thermal ALD of Rh on Rh(111) from Rh(cod)Cp, then chd, doses: 10 Pa for 2 s then 100 Pa for 10 s, with 5 s purges, chd: 1,3-cyclohexadiene, cod: 1,5-cyclooctadiene / a mean-field microkinetic model on RPBE//rev-vdW-DF2 (worse than guessing on published processes) (remark: this model missed its lab check; the model has no sink for the precursor's carbon, so any that stays limits growth; no growth of Rh; that may be false, as this functional puts deposition too far uphill) / net Rh growth per cycle (100 °C) 0.00 atoms/nm² / net Rh growth per cycle (200 °C) 0.00 atoms/nm² / net Rh growth per cycle (300 °C) 0.00 atoms/nm² / net Rh growth per cycle (400 °C) 0.00 atoms/nm²